First-principles data

1. elpasolite Cs2LiLaCl6 [Fm-3m]: PBE lowest optical phonon at the zone centre (negative if imaginary) 17.36 cm⁻¹, mean electronic relative permittivity 2.840
2. CuScCl2Br2 [#8]: PBEsol0 theoretical band gap 2.8 eV